gallium nitride (GaN), +2.4% uniaxial strain along [1-100] by SOGGA11 -> E$_{strain}$ 5.437 meV atom⁻¹, tension-positive uniaxial stress 6.519 GPa
HfRh$_2$Cu intermetallic in Fm$\bar{3}$m by r2SCAN-L -> cell volume per atom 15 Å3/atom
VMoGe4 in C2/m by BEEF-vdW -> electronic DOS in a window of about ±0.2 eV centered on the Fermi energy 0.424 states/eV per atom
Sc2Ag3 in I4/mmm, at 2.5 GPa by r²SCAN -> cell volume per atom 19 Å3/atom
yttrium aluminum nitride (YAl$_2$N$_3$) in Imm2 by PBEsol (remark: without LO-TO splitting) -> highest optical phonon frequency at Γ 693 cm⁻¹
2H-WTe2 in P63/mmc, +0.8% uniaxial strain along [0001] by vdW-DF-cx (remark: without LO-TO splitting) -> highest optical phonon frequency at Γ 245 cm⁻¹
ordered GaP$_{0.25}$As$_{0.75}$ in Pm by PBEsol -> Hill shear modulus 44.83 GPa, Hill-averaged Young's modulus 111.7 GPa, isotropic Poisson ratio (VRH) 0.246, empirical Vickers hardness estimate 6.769 GPa, longitudinal wave speed c$_L$ in a polycrystal 5.131 km/s
lead tin sulfide (Pb$_3$SnS$_4$) in R$\bar{3}$m, at 6 GPa by LDA -> cell volume per atom 22 Å3/atom
Zn$_2$MgSSe$_2$ in Cmc2$_1$ by r²SCAN (remark: without LO-TO splitting) -> highest optical phonon frequency at Γ 341 cm⁻¹
thallium cadmium rhodium chloride (TlCdRhCl$_6$) in P312 by LDA (remark: doubtful: it includes the strain energy of another functional's geometry) -> enthalpy of formation -1.0 eV per atom
niobium nickel aluminum germanide (Nb$_2$Ni$_4$Al$_3$Ge$_3$) in I4/mmm, at 10 GPa by r²SCAN -> min. optical phonon freq. at Γ (imag. as negative) 101.3 cm⁻¹
Ga5In3As8 in P3m1 by MACE-MPA-0 (machine-learned potential) -> cell volume per atom 26 Å3/atom
ordered Sc$_{0.5}$Al$_{0.5}$N in P$\bar{4}$m2, +1% biaxial strain in the (110) plane by HSE06 -> theoretical minimum direct band gap 4.219 eV
yttrium indium gallium nitride (YIn$_2$GaN$_4$) in Pm by PET-OMAD-S (machine-learned potential) -> cell volume per atom 15 Å3/atom
cesium strontium antimonide (CsSrSb) in P4/nmm by HSE06 -> theoretical minimum direct band gap 1.987 eV, hole effective mass m$_h$* harmonically averaged over directions 1.032 m₀
CaAuZn$_2$Sn intermetallic in I4mm by vdW-DF-C09 (remark: doubtful: it relaxed to a cell whose proportions differ from the given one's by over 8%) -> electronic DOS in a window of about ±0.2 eV centered on the Fermi energy 0.428 states/eV per atom